- Ti2Nb2Ge3 (space group R-3m): r2SCAN formation energy -0.3 eV atom⁻¹